Simulation summary

crystal & space group & case & theory & remark & result \\
\hline
ScGeSbO$_6$ & P4$_2$nm, #102 & Sb-site vacancy (V$_\text{Sb}$) & r2SCAN with HSE06 band edges & - & charge-state transition level (5−/4−) referenced to the VBM 2.78 eV; charge-state transition level (5−/4−) under the CBM 1.01 eV \\
Fr$_2$ZrW$_3$O$_{12}$ (francium zirconium tungsten oxide) & C2, #5 & interstitial Zr (Zr$_\text{i}$) & DFT-HSE06 & - & charge-state transition level (3+/4+) referenced to the VBM 2.95 eV; charge-state transition level (3+/4+) under the CBM 1.44 eV \\
chromium(III) vanadate-III & - & (001) surface, half a layer of Cr termination above O & r2SCAN+U & - & local magnetic moment of the topmost Cr atoms 2.28 Bohr magnetons \\
LiBeP (lithium beryllium phosphide) & P4/nmm, #129 & Mg-on-Li substitution (Mg$_\text{Li}$), optimal growth conditions for forming the defect & r2SCAN with HSE06 band edges & - & formation energy with the Fermi level at midgap 0.58 eV \\
Ba(NO$_3$)Cl & Pnma, #62 & (001) surface, Cl termination above Ba & DFT-r2SCAN & - & position of filled surface states above the valence band edge 0.49 eV; isotropic part of the surface stress tensor (positive for tension) 0.4 N/m \\
Ho$_3$GaS$_6$ (holmium gallium sulfide) & Cmc2$_1$, #36 & (010) surface, 2 S termination above S & DFT-r2SCAN & - & E$_{surf}$ 0.96 J/m² \\
Al$_2$GeSe & I$\bar{4}$2d, #122 & interstitial Ge (Ge$_\text{i}$) & DFT-HSE06 & - & charge-state transition level (1+/2+) referenced to the VBM 0.83 eV; charge-state transition level (1+/2+) under the CBM 0.98 eV; charge-state transition level (0/1+) referenced to the VBM 1.03 eV; charge-state transition level (0/1+) under the CBM 0.78 eV; charge-state transition level (2−/0) referenced to the VBM 1.63 eV; charge-state transition level (2−/0) under the CBM 0.18 eV \\
cubic calcium difluoride & - & Ca-site vacancy (V$_\text{Ca}$) & r2SCAN with HSE06 band edges & - & PL FWHM (300 K, electron capture, initial charge -1) 1.04 eV \\
Ba$_2$SrO$_3$ (barium strontium oxide) & Immm, #71 & Cr-on-Sr substitution (Cr$_\text{Sr}$) & r2SCAN with HSE06 band edges & - & ZPL of the conduction-band-to-defect transition (initial charge state +3) 2.23 eV; Franck–Condon shift for electron capture at charge +3 1.12 eV; average vibrational quantum for electron capture by a centre of charge +3 84 meV; lower bound on the Huang–Rhys factor S for electron capture in charge state +3 13.4; classical CC-diagram barrier to nonradiative electron trapping by a defect of charge +3 0.27 eV; peak photon energy emitted if electron capture by the +3 charge state is radiative 1.10 eV \\
CsTbZnSe$_3$ (cesium terbium zinc selenide) & Cmcm, #63 & Fe-on-Zn substitution (Fe$_\text{Zn}$) & r2SCAN+rVV10 with HSE06 band edges & - & 0–0 transition energy for hole capture starting from charge state -1 1.94 eV; Franck-Condon shift d$_{FC}$ for capture of a hole by a center of charge -1 0.39 eV; mean phonon energy of the q → q + 1 hole-capture transition with q = -1 19 meV; lower-bound estimate of the Huang–Rhys parameter S for hole trapping in charge state -1 20.4; classical barrier ΔE$_b$ for non-radiative hole capture in the -1 charge state 1.55 eV; PL band maximum ħω_max for radiative capture of a VBM hole in charge state -1 1.55 eV \\
ZnSnF$_6$ (zinc hexafluorostannate) & R$\bar{3}$, #148 & interstitial Zn (Zn$_\text{i}$) & DD-RSH-CAM & further charges may be stable & charge-state transition level (0/2+) referenced to the VBM 8.18 eV; charge-state transition level (0/2+) under the CBM 2.57 eV \\
Ba$_7$Nb(BO$_3$)$_6$ & R$\bar{3}$, #148 & (3$\bar{2}$$\bar{1}$2) surface, O termination above 2 O & DFT-r2SCAN & - & E$_{surf}$ 0.71 J/m² \\